r2SCAN run on Rh5InAl4 (P4/mmm) finished: formation energy = -1.03 eV/atom
rev-vdW-DF2 run on Rb2Na2HfTe4 (C222) finished: volume = 41.2 Å³/atom
r2SCAN run on Sc4Zn3Mg (R-3m) finished: formation energy = -0.32 eV/atom
HSE06 run on LuInSe2 (R3m), -1% equibiaxial strain in (0001) finished: calculated band gap = 0.98 eV
HSE06 run on LiRuF6 (P312), +1.2% equibiaxial strain in (0001) finished: largest spin moment on one atom = 1.893 μB, energy relative to the unstrained cell = 0.620 meV/atom, mean in-plane stress, positive in tension = 0.598 GPa
r2SCAN run on LiScSe2 (P-3m1) finished: hole mass (harmonic mean over directions) = 0.394 m_e
PBEsol run on AlGaSb2O8 (P2), -1% biaxial strain in the (001) plane finished: lowest optical phonon at the zone centre (negative if imaginary) = 168.5 cm⁻¹, mean electronic relative permittivity = 4.423, long-wavelength refractive index (mean over directions) = 2.103
r2SCAN run on Nb4AsP3 (C2) finished: density of states within about 0.4 eV of the Fermi level = 0.231 states/eV per atom, energy of mixing from NbAs and NbP in the I41md structure = 10.99 meV/atom
PBEsol run on KLaO2 (P6_3/mmc) (remark: doubtful) finished: hole mass (harmonic mean over directions) = 1.722 m_e
r2SCAN+rVV10 run on Sr2RuGa (R3m), -1.5% equibiaxial strain in (0001) finished: volume = 31.7 Å³/atom
MS1 run on Ba4SnSiS8 (Pm) finished: calculated band gap = 2.95 eV
HSE06 run on MgLu3O (Pmmm) (remark: without LO-TO splitting) finished: highest zone-center phonon frequency = 344 cm-1
PBEsol run on CsKLi2O2 (Cm), on the lattice of CsKIn2O2 (remark: without LO-TO splitting) finished: highest zone-center phonon frequency = 564 cm-1
r2SCAN run on Cd2SnSe4 (I-42m) finished: mean electron effective mass = 0.18 m_e
AM05 run on V3Zn6AlGa2 (C2/m) (remark: doubtful: it includes the strain energy of another functional's geometry) finished: formation energy = -0.17 eV/atom
PBEsol run on CsScTe2 (Ama2) finished: hole mass (harmonic mean over directions) = 1.572 m_e, shear modulus (Hill average) = 3.26 GPa, Young's modulus (Hill average) = 8.50 GPa, Poisson's ratio (Hill average) = 0.301, longitudinal speed of sound in a polycrystal = 1.742 km/s
r2SCAN+SOC run on Mg2NbPd3 (P4/mmm) finished: density of states within about 0.2 eV of the Fermi level = 0.418 states/eV per atom
PBEsol run on Cd4S2SeTe (R3m), -0.75% uniaxial strain along [1-100] finished: calculated band gap = 0.00 eV
HSE06 run on Ga3P2As (C222) finished: lattice constant a = 5.536 Å, lattice constant b = 16.61 Å, lattice constant c = 5.537 Å, density = 4.516 g/cm³, mean distance to the nearest neighbour = 2.385 Å, mean distance from Ga to its 4 nearest neighbours = 2.398 Å
PBEsol run on YScSi (I4/mmm) finished: elastic constant C33 = 188.7 GPa, elastic constant C44 = 45.13 GPa, Poisson's ratio (Hill average) = 0.233, longitudinal speed of sound in a polycrystal = 5.947 km/s, transverse speed of sound in a polycrystal = 3.507 km/s, elastic Debye temperature = 412.4 K
PBEsol run on MgBeZn2S4 (R3m) finished: hole mass (harmonic mean over directions) = 0.522 m_e, shear modulus (Hill average) = 30.34 GPa, Young's modulus (Hill average) = 80.25 GPa, elastic constant C11 = 121.0 GPa, elastic constant C12 = 52.67 GPa
HSE06+BSE run on LuInAl2O6 (P-3m1) finished: refractive index at 589 nm with excitons = 1.946
B1WC run on NaLi2BiBr6 (R-3) finished: volume = 29.0 Å³/atom
mBEEF run on KBC (P-6m2) (remark: doubtful) finished: hole mass (harmonic mean over directions) = 0.457 m_e